MoSn5 [I4/mcm], neutral Mo-on-Sn antisite (9-fold site), 24-atom cell | r²SCAN | mean outward shift of the defect site's first shell of neighbours -0.139 Å | largest shift of a host atom 0.319 Å
BaCu2GeS3Se [P1], neutral vacancy on the Se sublattice (V_Se), supercell size: 32 atoms | r²SCAN | mean outward shift of the defect site's first shell of neighbours -0.076 Å | largest shift of a host atom 1.025 Å
Mo8Ga40Ge (molybdenum gallium germanide) [R-3], neutral vacancy on the Ga sublattice (V_Ga) (site 1 of 8), supercell size: 49 atoms | r²SCAN | mean outward shift of the defect site's first shell of neighbours -0.088 Å | largest shift of a host atom 0.118 Å
Zr-Cu-Al compound ZrCu7Al5 [Cm], neutral vacancy on the Al sublattice (V_Al) (next to 4 Al, 6 Cu and 2 Zr), supercell size: 26 atoms | r²SCAN | mean outward shift of the defect site's first shell of neighbours -0.047 Å | largest shift of a host atom 0.144 Å
La6Bi3SbTe2 [C2/m], neutral La vacancy (next to 3 Bi and 3 Te), 36-atom cell | r²SCAN | mean outward shift of the defect site's first shell of neighbours 0.019 Å | largest shift of a host atom 0.060 Å
HfZr2NbTe8 [P-1], neutral Te-on-Zr antisite, 24-atom cell | r²SCAN+D3(BJ) | mean outward shift of the defect site's first shell of neighbours 0.064 Å | largest shift of a host atom 0.107 Å
Sc5In3N8 (scandium indium nitride) [P2/m], neutral vacancy on the Sc sublattice (V_Sc) (site 2 of 4), supercell size: 32 atoms | r²SCAN | mean outward shift of the defect site's first shell of neighbours 0.160 Å | largest shift of a host atom 0.161 Å
Fe-Co-Pt compound Fe14CoPt [Pm-3m], neutral vacancy on the Fe sublattice (V_Fe) (site 2 of 3), supercell size: 32 atoms | r²SCAN (remark: doubtful: the result may have an error that comes from the set-up or the analysis) | mean outward shift of the defect site's first shell of neighbours -0.038 Å
Nb-Rh-Co compound Nb2RhCo2 [P4/mbm], neutral vacancy on the Co sublattice (V_Co), supercell size: 30 atoms | r²SCAN | mean outward shift of the defect site's first shell of neighbours -0.054 Å | largest shift of a host atom 0.159 Å
ZrGe5N8 [I-4], neutral vacancy on the Ge sublattice (V_Ge) (site 2 of 2), supercell size: 28 atoms | r²SCAN (remark: doubtful: the cell, or its vacuum, may be too small for this result) | mean outward shift of the defect site's first shell of neighbours 0.538 Å | largest shift of a host atom 1.149 Å
CaRhN (calcium rhodium nitride) [P42/mmc], neutral vacancy on the Rh sublattice (V_Rh), supercell size: 24 atoms | r²SCAN | mean outward shift of the defect site's first shell of neighbours 0.052 Å | largest shift of a host atom 0.086 Å
Pd2CuSn [P4/mmm], neutral Pd-on-Sn antisite, 32-atom cell | r²SCAN | mean outward shift of the defect site's first shell of neighbours -0.021 Å | largest shift of a host atom 0.111 Å
Ru3Te8 (ruthenium telluride) [R-3], neutral Ru-on-Te antisite (Ru_Te) (3-fold site), supercell size: 33 atoms | r²SCAN | mean outward shift of the defect site's first shell of neighbours -0.297 Å | largest shift of a host atom 0.432 Å
VNbO4 (vanadium niobium oxide) [Cm], neutral vacancy on the vanadium sublattice (v_V) (5-fold site), supercell size: 36 atoms | PBEsol | mean outward shift of the defect site's first shell of neighbours 0.177 Å | largest shift of a host atom 0.236 Å
WRuCo2 [P4/mmm], neutral Ru vacancy, 32-atom cell | r²SCAN | mean outward shift of the defect site's first shell of neighbours -0.038 Å | largest shift of a host atom 0.104 Å
Sc-Pd-Ni compound ScPdNi2 [P4/mmm], neutral vacancy on the Ni sublattice (V_Ni), supercell size: 32 atoms | PBEsol | mean outward shift of the defect site's first shell of neighbours 0.000 Å | largest shift of a host atom 0.103 Å
BaCuO2 [P4/mmm], neutral Cu vacancy, 32-atom cell | r²SCAN | mean outward shift of the defect site's first shell of neighbours 0.197 Å | largest shift of a host atom 0.197 Å
Ru-Pt compound Ru5Pt3 [Cmm2], neutral vacancy on the Ru sublattice (V_Ru) (next to 5 Pt and 7 Ru), supercell size: 32 atoms | r²SCAN | mean outward shift of the defect site's first shell of neighbours -0.011 Å | largest shift of a host atom 0.087 Å
Ge4Si [Cm], neutral Ge vacancy (site 5 of 8), 50-atom cell | r²SCAN | mean outward shift of the defect site's first shell of neighbours -0.301 Å | largest shift of a host atom 0.394 Å
Hf6NbC7 (hafnium niobium carbide) [R-3m], neutral vacancy on the Hf sublattice (V_Hf) (site 2 of 3), supercell size: 42 atoms | r²SCAN | mean outward shift of the defect site's first shell of neighbours 0.122 Å | largest shift of a host atom 0.126 Å
HfRhNi2 [P4/mmm], neutral Hf vacancy, 32-atom cell | r²SCAN | mean outward shift of the defect site's first shell of neighbours -0.078 Å | largest shift of a host atom 0.098 Å
LaAu9Zn3 [P-1], neutral Au vacancy (12-fold site), 26-atom cell | r²SCAN | mean outward shift of the defect site's first shell of neighbours -0.091 Å | largest shift of a host atom 0.462 Å
Ba4TaRu3O12 (barium tantalum ruthenium oxide) [R-3m], neutral vacancy on the Ba sublattice (V_Ba) (site 1 of 2), supercell size: 40 atoms | r²SCAN | mean outward shift of the defect site's first shell of neighbours 0.040 Å | largest shift of a host atom 0.255 Å
V6SiC3 [P21/m], neutral vacancy on the vanadium sublattice (v_V) (site 3 of 6), supercell size: 40 atoms | r²SCAN (remark: doubtful: the result may have an error that comes from the set-up or the analysis) | mean outward shift of the defect site's first shell of neighbours 0.082 Å